Simulation summary

hydroxylated monoclinic ZrO2(-111) surface (4.5 bridging OH/nm²), surface Zr atom (bonded to 6 O, and to S of the adsorbate; 1.2 Å below the adsorbate-free surface's top heavy atom) beside reacted MeSH (split into CH3S (on Zr) and H (on O)), surface concentration Γ = 0.75 nm⁻² by r²SCAN on r²SCAN+rVV10 geometries (remark: other products may be lower) → ground-state QTAIM charge of Zr 2.61 e, Bader atomic charge q(Zr) in the core-hole final state, hole charge counted 2.59 e